{"compound": "CaFe2O4", "space_group": "No. 141", "method": "r2SCAN+U", "electron effective mass [m₀]": 15.00}
{"compound": "Ta2MnFe3", "space_group": "No. 194", "method": "r²SCAN", "N(E_F) with SOC [per eV per atom]": 0.76, "cohesive energy including spin-orbit coupling [eV atom⁻¹]": 5.43}
{"compound": "Ba2InGe", "space_group": "No. 11", "method": "r²SCAN", "mean Bader atomic volume of barium [Å³]": 33.1, "mean Bader atomic volume of indium [Å³]": 42.3, "mean Bader atomic volume of germanium [Å³]": 41.3}
{"compound": "Sc4Co2CuGa", "space_group": "No. 166", "method": "r²SCAN", "L*": 74, "CIELAB red-green coordinate a*": 1, "b*": 6, "C*_ab": 6}
{"compound": "Cs2PaMo3O12", "space_group": "No. 166", "method": "r²SCAN", "Pa local moment [μB]": 0.06, "Mo local moment [μB]": 0.18}
{"compound": "LaPaV2O8", "space_group": "No. 82", "method": "r²SCAN", "computed direct band gap [eV]": 0.24, "computed band gap in the presence of spin-orbit coupling [eV]": 0.11}
{"compound": "Sr2InBiP", "space_group": "No. 11", "method": "r2SCAN+rVV10", "mean imaginary dielectric constant ε₂ due to interband transitions at wavelengths of 800 to 2500 nm": 5.3}
{"compound": "InGaSe3", "space_group": "No. 11", "method": "r2SCAN+rVV10", "ΔE_f [eV atom⁻¹]": -0.65}
{"compound": "Ni3PtSi2", "space_group": "P4mm", "method": "HSE06", "computed band gap in the presence of spin-orbit coupling [eV]": 0.00}
{"compound": "CsGdCuS3", "space_group": "No. 63", "method": "r2SCAN+rVV10", "net magnetic moment μ [μ_B/atom]": 0.00}
{"compound": "Ti4TaMn", "space_group": "No. 12", "method": "r²SCAN", "modulus of elasticity in shear [GPa]": 65.5, "Young's modulus (Y) [GPa]": 172, "Poisson's ratio": 0.31, "theoretical density [g/cc]": 7.47, "inverse volume compressibility [GPa]": 151, "A^U": 0.21}
{"compound": "Sr2Re6S11", "space_group": "No. 167", "method": "r2SCAN shifted to the HSE06 gap", "computed blueshift of the absorption onset from the bandgap [eV]": 0.15, "lowest photon energy with direct absorption coefficient α_dir ≥ 10 μm⁻¹ [eV]": 2.66, "direct absorption coefficient at 589 nm [per μm]": 0.00, "ideal solar cell efficiency for a 0.5 μm thick absorber with direct absorption only [%]": 15.8}
{"compound": "Sr2Pd3AlSi4", "space_group": "No. 115", "method": "r²SCAN", "λ_dip (reflectance) [nm]": 460, "reflectance at the local minimum of the reflection spectrum [%]": 34}
{"compound": "MnCo2Pt9", "space_group": "No. 123", "method": "r²SCAN", "mean Bader atomic volume of manganese [Å³]": 9.5, "mean Bader atomic volume of cobalt [Å³]": 9.8, "mean Bader atomic volume of platinum [Å³]": 16.3}
{"compound": "CsReO2Cl4", "space_group": "P21/c", "method": "r²SCAN", "mean Bader effective charge Q_B of Cs [e]": 0.90, "mean Bader effective charge Q_B of Re [e]": 2.66, "mean Bader effective charge Q_B of O [e]": -0.70, "mean Bader effective charge Q_B of Cl [e]": -0.54}
{"compound": "Pb2MnO2Cl2", "space_group": "No. 12", "method": "r2SCAN+U+rVV10", "density of states effective mass of holes [m₀]": 5.1, "effective density of states in the valence band at 300 K [per cm³]": 2.9e+20, "splitting between the top valence band and the next same-spin band [eV]": 0.63}
{"compound": "Zr2Au3Al", "space_group": "Fmmm", "method": "r²SCAN", "atomic volume [A^3/atom]": 18.3}
{"compound": "Y3Mg3Ag2Zn", "space_group": "No. 189", "method": "r²SCAN", "principal EFG component V_zz at the Ag site [×10²¹ V/m²]": 5.26, "asymmetry parameter η of the Ag EFG tensor": 0.00, "principal EFG component V_zz at the Zn site [×10²¹ V/m²]": 1.28, "asymmetry parameter η of the Zn EFG tensor": 0.00, "magnitude of C_Q(Zn) [MHz]": 3.76, "position of the highest-frequency peak in the zinc NQR spectrum [MHz]": 1.13}
{"compound": "Na2CaOsCl8", "space_group": "No. 10", "method": "r2SCAN+rVV10", "principal EFG component V_zz at the Na site [×10²¹ V/m²]": 0.56, "asymmetry parameter η of the Na EFG tensor": 0.50, "magnitude of C_Q(Na) [MHz]": 1.40, "position of the highest-frequency peak in the sodium NQR spectrum [MHz]": 0.727, "principal EFG component V_zz at the Ca site [×10²¹ V/m²]": -4.65, "asymmetry parameter η of the Ca EFG tensor": 0.74}
{"compound": "RhPd8Ag2", "space_group": "No. 12", "method": "r²SCAN", "D(E_F) [per eV per atom]": 1.00}
{"compound": "AgSbO3", "space_group": "No. 12", "system": "121Sb Mössbauer spectrum", "method": "r²SCAN", "Sb isomer shift relative to InSb [mm/s]": 7.54, "Sb quadrupole coupling constant [mm/s]": -1.91, "principal EFG component V_zz at the Sb site [×10²¹ V/m²]": 4.36, "asymmetry parameter η of the Sb EFG tensor": 0.65}
{"compound": "Na3NpV2S6", "space_group": "C2/m", "method": "r²SCAN", "mean Bader effective charge Q_B of Na [e]": 0.86, "mean Bader effective charge Q_B of Np [e]": 1.97, "mean Bader effective charge Q_B of V [e]": 1.47, "mean Bader effective charge Q_B of S [e]": -1.25}
{"compound": "CsCoIO6", "space_group": "No. 149", "method": "HSE06", "computed direct band gap [eV]": 3.12, "computed band gap in the presence of spin-orbit coupling [eV]": 3.10}
{"compound": "SrPd8Zn4", "space_group": "No. 139", "method": "r²SCAN", "unscreened Drude plasma energy [eV]": 4.43, "smallest principal Drude plasma energy ħω_p [eV]": 4.34, "−ε′/ε″ (633 nm)": 0.26, "absorptance averaged over the solar spectrum in the opaque limit [%]": 39, "light transmittance τ_v of a 10 nm layer [%]": 28, "width of the energy range where the principal components of Re ε differ in sign [eV]": 0.00}